DFT results

According to r2SCAN+rVV10, DyRbSe4 in P4/nbm has an enthalpy of formation of -1.37 eV atom⁻¹.
According to r²SCAN, Th2Zn17-type Co17Th2 has an enthalpy of formation of -0.06 eV atom⁻¹.
At the HSE06 level, Ga7La8SbO24 in P-1 shows an enthalpy of formation of -2.69 eV atom⁻¹.
At the r2SCAN+rVV10 level, Nb2TaTe6 in C2/m shows an enthalpy of formation of -0.50 eV atom⁻¹.
According to r²SCAN, VPbKO4 in Pnma has an enthalpy of formation of -2.23 eV atom⁻¹.
At the r2SCANh level, Al35GeAs18P18 in Pm shows an enthalpy of formation of -0.67 eV atom⁻¹.
At the r2SCAN+rVV10 level, brannerite-type ZnV2O6 in C2/m shows an enthalpy of formation of -2.37 eV atom⁻¹.
According to r²SCAN, Rh4GeSb3 in Pm has an enthalpy of formation of -0.54 eV atom⁻¹.